Task: estimate the PBEsol result for KVCl6 [F-43m, cubic] (remark: doubtful).
Answer: mean electronic relative permittivity 4.968 and long-wavelength refractive index (mean over directions) 2.229

Q: What does EV93 give for Au2AlGaS4 [I-4, tetragonal] (remark: doubtful)?
A: The mean electronic relative permittivity is 7.473 and the long-wavelength refractive index (mean over directions) is 2.734.

Task: estimate the PBEsol result for Rb4HFBr2 [P2/m, monoclinic].
Answer: mean electronic relative permittivity 2.626 and long-wavelength refractive index (mean over directions) 1.620

Q: What does r2SCAN give for Mg2PbSiAs4 [I-4, tetragonal] (remark: doubtful)?
A: The mean electronic relative permittivity is 11.36 and the long-wavelength refractive index (mean over directions) is 3.371.